Calculated properties

[HSE06 hybrid DFT] Sr3Al2Hf3O12 [R3], neutral O interstitial, 40-atom cell, from the pure elements (remark: doubtful: the cells may differ in a second way, such as a distortion that only some of them made, so their differences needn't come from the stated change): E_f = 0.15 eV
[r2SCAN meta-GGA] TiNb3Co7Cu [Cm], neutral Co vacancy (next to 6 Co), 36-atom cell, from the pure elements (remark: doubtful: the cells may be in different spin or electronic states, so their differences needn't come from the stated change): E_f = -0.33 eV